Calculations on a N dopant on an O site neighboring a W dopant on a Hf site (NO–WHf) in ordered Hf0.5Zr0.5O2 (Pc, no. 7) (polar orthorhombic phase, Hf and Zr in alternate (001) planes, charge +3, at a 3-fold site of O, C1 symmetry, atom: the defect's N, with 1 O, 1 W and 1 Zr as neighbours) with r2SCAN (remark: the structure may be metastable in r2SCAN) yield an Einstein frequency along the stiffest axis (all other atoms fixed) of 864 cm⁻¹, a middle principal Einstein frequency of the atom with the rest of the lattice held fixed of 610 cm⁻¹ and a ν̃_E (softest axis, all other atoms fixed) of 387 cm⁻¹.